gas-phase protolysis RuCp2 + HCl → RuCpCl + CpH by transition-state theory with Eckart tunneling on r²SCAN-D4//ωB97X-D3(BJ) (remark: the same calculation in ωB97M-V missed its lab check on rates) -> log₁₀[k$_{∞}$(100 °C)/(cm³ molec⁻¹ s⁻¹)] -31.3, log₁₀[k$_{∞}$(200 °C)/(cm³ molec⁻¹ s⁻¹)] -27.0, log₁₀[k$_{∞}$(300 °C)/(cm³ molec⁻¹ s⁻¹)] -24.4, log₁₀[k$_{∞}$(400 °C)/(cm³ molec⁻¹ s⁻¹)] -22.6
the gas-phase reaction SnCl3(NHEt) → SnCl3 + NHEt by a collision-limit estimate on PBE0-D3(BJ) (remark: not checked against measurements) -> log10 of the upper limit to the high-pressure-limit rate constant (s⁻¹) at 200 °C -9.0, log10 of the upper limit to the high-pressure-limit rate constant (s⁻¹) at 300 °C -4.0, log10 of the upper limit to the high-pressure-limit rate constant (s⁻¹) at 400 °C -0.5
gas-phase ligand exchange Ru(CH3)Cp(CO)2 + AlH3 → RuH(CH3)(CO)2 + AlH2Cp by transition-state theory with Eckart tunneling on ωB97M-V//ωB97X-D3(BJ) (remark: not checked against measurements; in ωB97M-V at 300 °C it's limited by the products' separation, so only an upper bound) -> log₁₀[k$_{∞}$(100 °C)/(cm³ molec⁻¹ s⁻¹)] -26.7, log₁₀[k$_{∞}$(200 °C)/(cm³ molec⁻¹ s⁻¹)] -22.3, log₁₀[k$_{∞}$(300 °C)/(cm³ molec⁻¹ s⁻¹)] -19.5, log₁₀[k$_{∞}$(400 °C)/(cm³ molec⁻¹ s⁻¹)] -17.8
ScI3 adsorbed on Sc/Si-terminated ScSi(010) (axes c < a < b) by detailed balance with unit sticking on optB88-vdW//rev-vdW-DF2 (remark: the same calculation in rev-vdW-DF2 missed its lab check on binding energies) -> log10 of the thermal desorption rate constant k$_{des}$ in s⁻¹ at 200 °C -27.5, log10 of the thermal desorption rate constant k$_{des}$ in s⁻¹ at 300 °C -19.7, log10 of the thermal desorption rate constant k$_{des}$ in s⁻¹ at 400 °C -14.2
elemental rhodium (space group Fm-3m, cubic), substitutional Ta on the Rh site at the 1/2⟨110⟩ 60° dislocation, Burgers vector 1/2⟨110⟩, line along ⟨110⟩, glide plane (111), one defect per 8.0 Å of line by PBEsol (remark: the same calculation in r2SCAN missed its lab check in other metals) -> defect–dislocation interaction energy, with attraction counted as positive 0.43 eV
Pca2₁ HfO$_{2}$ with 3.12% Pb on cation sites, compensated by vacancies on 1.56% of O sites, stress-free, one quasi-random Hf31PbO63 cell, uniform polarization reversal through the tetragonal structure by r²SCAN+rVV10 (remark: the tetragonal structure is no minimum here, so the path may pass by others) -> transition-state volume per cation 33.39 Å^3, computed band gap (at the transition state) 3.45 eV
methylated amorphous SiO$_{2}$ with 2.8 Si-CH$_{3}$/nm² and 1.4 OH/nm² (model of SiOCH), reaction O-H* + Si3H8 → O-SiH(SiH3)2* + H2, 1.45 nm² cell by r²SCAN+rVV10 (remark: one patch of a glass that a learned potential made; the slab may have a lower form) -> H-H separation at the saddle point (bond formed in the reaction) 1.18 Å, Si–O separation at the saddle point for the bond that forms 1.88 Å, d$_{TS}$(O–H) of the bond cleaved in the reaction 1.11 Å, d$_{TS}$(Si–H) of the bond cleaved in the reaction 1.73 Å, lower bound for the imaginary normal-mode frequency of the first-order saddle point 1127 cm-1, zero-point correction to the TS energy referenced to the separated reactants -0.08 eV
C (space group Fd-3m), Mg on C's site next to O on C's site, charge -1, Cs symmetry by HSE06 at r²SCAN's lattice -> average O–C bond length over 2 bonds to the defect O 1.417 Å